Calculated properties

polar orthorhombic (Pca21) HfO2 with N on 3.12% of the anion sites and compensating vacancies on 1.56% of the O sites, unstrained Hf32O61N2 supercell
functional: r2SCAN+rVV10
mean Bader charge of Hf: 2.72 e
mean Bader charge of O: -1.37 e
mean Bader charge of N: -1.73 e

a-InGaZnO4 model prepared by cooling at 3 K/ps, Ga atom (bonded to 4 O; 3.50 Å from the defect) at interstitial H (charge +1; as a hydroxyl; nearest metals Zn at 2.5 Å, Zn at 2.6 Å, In at 2.7 Å, Zn at 2.9 Å and Zn at 3.0 Å)
functional: HSE06 on r2SCAN geometries
remark: such values missed their lab check; a learned potential made the glass
quadrupole coupling C_Q of ⁷¹Ga: -5.3 MHz

the aqueous equilibrium [Pd(H2O)4]²⁺ + NH2OH ⇌ [Pd(NH2OH)(H2O)3]²⁺ + H2O, ligand, in any protonation state: hydroxylamine
functional: DLPNO-CCSD(T)/CBS//B3LYP-D4 plus ωB97M-V/SMD solvation with no outer waters
remark: the same calculation in ωB97M-V/SMD missed its lab check; the method's mean absolute error on like measurements is 9.5 log units
log10 of the binding constant at 25 °C: 12.2

coincidence interface of Si-terminated NiSi2(111) with Ti-terminated TiN(111), 7:12 coincidence cell, rotation angle 10.9°, TiN strained by -2.8% and -2.8%
functional: PBEsol
remark: the same calculation in r2SCAN missed its lab check; an idealized interface
work of adhesion: 3.65 J/m²

an isolated pair of neutral Ti and Cd atoms, lowest electronic state found, head-on collision, by centre-of-mass energy
functional: scalar-relativistic r2SCAN
remark: not checked against measurements
distance of closest approach (at 300 eV): 0.827 Å
distance of closest approach (at 1000 eV): 0.602 Å
distance of closest approach (at 3000 eV): 0.4153 Å

α-cristobalite SiO2(101) with OSiMe3 and OH coverages of 2.4 and 2.4 nm⁻², surface Si atom (bonded to O and 2 C, and to O of the adsorbate; 1.2 Å below the adsorbate-free surface's top heavy atom) beside reacted O2 (turned into CH3O2 (with CH3 from the slab, on Si)), coverage = 0.61/nm2
functional: HSE06 ΔSCF on r2SCAN+rVV10 geometries
remark: its lab check passed, but had no case like this; one of several forms of this termination; other products may be lower
core-level Si 2p3/2 binding energy (from the vacuum level of the adsorbate-free surface, calibrated to one measured line): 106.68 eV
core-level Si 2p3/2 binding-energy shift (relative to the substrate's own line): -1.18 eV

free-standing α-Al2O3(0001) thin film (corundum, R-3c, 8 cation layers), planes indexed using lattice constants 4.8, 4.8, 13.0 Å, after adsorption of 1 H2O on each face of the 20 Å² cell
functional: one-shot HSE06 on r2SCAN+rVV10 orbitals and geometries
remark: this method missed its lab check; sensitive to the arrangement of H; the k-mesh can miss a band edge
ionisation energy (from the bulk band edge, mean of both faces): 8.62 eV

H at an O vacancy site in amorphous Ga Zn oxide with Ga and Zn in the atomic ratio 1:5, q = +1, H–Ga = 1.64 Å, H–Zn = 1.72 Å, nearest O at 2.56 Å from H
functional: r2SCAN
remark: a learned potential made the glass; this method's wavenumbers just missed their lab check
highest harmonic wavenumber of H: 1695 cm-1
Bader charge of H: -0.45 e

isolated system of one neutral carbon atom and one neutral nitrogen atom, lowest-energy state found, classical scattering from the repulsive branch, C incident on N at rest, as a function of laboratory energy
functional: scalar-relativistic r2SCAN
remark: not checked against measurements
nuclear stopping cross section (at 186 eV): 105 eV Å²
nuclear stopping cross section (at 557 eV): 161 eV Å²
nuclear stopping cross section (at 1857 eV): 188 eV Å²
nuclear stopping cross section (at 5572 eV): 184 eV Å²

ZrHfO4 (P2_1), point defect F(i), alloy with an ordered atomic arrangement
functional: DD-RSH-CAM
remark: a lower state may be missing; this method missed its lab check
lowest stable charge: -1 e

dissociative attachment process e + RuOI → O⁻ + RuI in the gas phase
functional: r2SCAN-D4//ωB97X-D3(BJ)
remark: not checked against measurements; a ground state's spin is unsure
thermochemical threshold energy at 0 K: 3.72 eV

scission of SiClI* into SiI* and Cl* on the (011) face of IrSi terminated by Si (axes b < a < c)
functional: rev-vdW-DF2
remark: not checked against measurements; an adsorbate has partly split
reaction energy (each species adsorbed separately): 0.04 eV

gaseous WCl2(OH), name: dichloro(hydroxo)tungsten
functional: r2SCAN-D4//ωB97X-D3(BJ)
remark: the doublet is spin-contaminated, so the true gap may differ much
electronic energy of the doublet relative to the quartet: 0.33 eV

β-Si3N4(0001) with 6.0 NH2 and 6.0 NH per nm², band of the antisymmetric N-H stretch of NH2 bonded to Si (2 modes per cell) at the reacting site after the step N-H* + Hf(NEtMe)4 → N-Hf(NEtMe)3* + HNEtMe, 1.5 nm² cell
functional: PBEsol
remark: the product may have lower forms
mean length of the stretching bonds: 1.023 Å

L12 Pd3Sn (Pm-3m), r2SCAN structure
functional: PBEsol
mean Fermi velocity: 3.13 ×10⁵ m/s

second TS in the aqueous In-N bond-breaking reaction between HBr and the InCl2(H2O)-NH2 cluster model of InN, 3 further explicit waters, etchant at 1 mol/L, its parts already together, a path on which the metal first binds the new group; at this point: In-N breaks
functional: ωB97M-V/SMD//B3LYP-D4
In-N Wiberg bond order (bond to the leaving group): 0.09
intrinsic atomic orbital charge on the central In: 1.14 e
intrinsic atomic orbital charge on the leaving N: -0.84 e